DFT results

Mg at the coincidence interface of Rh(111) with Al-terminated α-Al2O3(0001), substituting on the most compressed Rh site, one solute atom per 0.75 nm², matched at 3:1 surface cells, rotated by 30°, Al2O3 strained by -2.2% and -2.2% by r2SCAN (remark: not checked against measurements; an idealized interface, with no sites tried inside the Al2O3; the cell's two interfaces act on each other across the thin layer; a lower structure may exist; a lower, rearranged form isn't counted; the host has moments that may be an artifact) => impurity segregation energy with respect to the substitutional position in bulk Rh (negative = attractive) -0.42 eV
gaseous Mo(CO)(PMe3), name: carbonyl(trimethylphosphine)molybdenum by ωB97M-V//ωB97X-D3(BJ) => E(cation//cation) − E(cation//neutral) -0.59 eV
gaseous GaBr3(OMe2)⁺, doublet, cation of: tribromo(dimethyl ether)gallium by ωB97X-D3(BJ) => maximum bond angle θ(Br-Ga-O) 111 °
a-In–Ga–Zn–O with cation ratio In:Ga:Zn = 4:2:3, O atom (neighbours Zn at 2.00 Å (which has 5 O), In at 2.11 Å (5 O), In at 2.12 Å (5 O), Ga at 2.15 Å (4 O); 2.66 Å from the defect) at an O vacancy holding one H (charge +1; as H on metal; the missing O was bonded to 2 In and 1 Ga; nearest metals Ga at 1.7 Å, In at 2.2 Å, In at 2.3 Å, Zn at 2.7 Å and Zn at 3.5 Å) by LAK ΔSCF on r²SCAN geometries (remark: not checked against measurements; a learned potential made the glass; without the cell's charged background, about 0.2 eV higher per unit of positive charge) => ΔBE(O 1s) relative to the O mean in the defect-free film 0.16 eV
(110) surface of tungsten carrying 0.9 Cl per nm² on the terrace, etch step *WCl5 + *Cl → WCl6(g) (the W is an adatom, and takes Cl from the terrace), surface area of 1.13 nm² per cell by r²SCAN+rVV10 (remark: not checked against measurements; the initial surface has a lower form) => reaction energy with the separated products as the final state 7.60 eV, energy change to the adsorbed product in its lowest-energy binding mode found 3.78 eV
p(2×2)-O/Ir(111) (0.25 ML, fcc hollow), C atom (bonded to H and 2 C, and to Ir of the surface) of intact adsorbed MgCp2, adsorbed at an areal density of 0.98/nm² by PBEsol ΔSCF on r²SCAN+rVV10 geometries (remark: its lab check passed, but had no case like this; partly dissociated, with a bond stretched by over 18%) => binding energy Eb of the carbon 1s level with respect to the Fermi energy after calibration to one experimental line 283.86 eV
a free-standing (-111) film of 6 cation layers cut from monoclinic (P21/c) ZrO2, with 2 H2O taken up on each face per 44 Å² cell by PBEsol on r²SCAN+rVV10 geometries (remark: the same calculation in r2SCAN+rVV10 missed its lab check) => γ_surf (mean of both faces, relative to the crystal and free H2O at 0 K) 0.17 J/m², energy of adsorption on the initially bare film, per H₂O (negative when energetically favoured) -1.266 eV
α-cristobalite SiO₂(101) surface with 4.9 NH₂/nm², band of the N-H stretch of NH bonded to Hf and Si (one mode per cell) at the reacting site after the step N-H* + HfCl4 → N-HfCl3* + HCl, in-plane cell area of 1.6 nm² by PBEsol (remark: one of several forms of this termination; the product may have lower forms) => average length of the bonds undergoing the stretching vibration 1.035 Å